DFT results

## Ru2PtNiAl4 (No. 166)
DFT-PBE results
ΔH_f: -0.78 eV/atom

## HfRhGe (No. 189)
WC results
remark: doubtful: it includes the strain energy of another functional's geometry
ΔH_f: -0.89 eV/atom

## Sn2Zn5S6Se (No. 160)
DFT-PBE results
ΔH_f: -0.58 eV/atom

## CuVO2S (P4/mmm)
DFT-PBE results
ΔH_f: -1.19 eV/atom

## Co2ZnAs (No. 225)
MACE-MPA-0 (machine-learned potential) results
ΔH_f: -0.02 eV/atom

## ScFe6Ge6 (No. 191), ferromagnetic configuration
DFT-r2SCAN results
ΔH_f: -0.21 eV/atom

## PtCoNi2Ge2Si2 (No. 6)
DFT-PBE results
ΔH_f: -0.42 eV/atom

## CdTe5 (No. 53)
PBE+D4 results
ΔH_f: 0.08 eV/atom

## Ge5C7 (No. 156)
PET-OMAD-S (machine-learned potential) results
ΔH_f: 0.73 eV/atom

## Zr2Co2AsSb (No. 160)
DFT-r2SCAN results
remark: doubtful: it includes the strain energy of another functional's geometry
ΔH_f: -0.83 eV/atom

## CdZnSi2O6 (No. 146)
DFT-PBEsol results
remark: doubtful: it includes the strain energy of another functional's geometry
ΔH_f: -2.17 eV/atom

## SnSi4Ge5 (R3m)
DFT-PBE results
remark: doubtful: it includes the strain energy of another functional's geometry
ΔH_f: 0.08 eV/atom

## KHfPBr2 (P-6m2)
PW91 results
ΔH_f: -1.33 eV/atom

## orthorhombic LaVO3
DFT-PBEsol results
ΔH_f: -3.04 eV/atom

## InGaSe2 (I222)
PET-MAD-S 1.6 (machine-learned potential) results
ΔH_f: -0.51 eV/atom

## MnFe3 (No. 65)
DFT (LDA) results
ΔH_f: -0.07 eV/atom